DFT results

ordered Ta0.5Nb0.5S [P-31m]; rSCAN (remark: doubtful: it includes the strain energy of another functional's geometry); mixing enthalpy with respect to P63/mmc NbS and P63/mmc TaS 1.092 meV per atom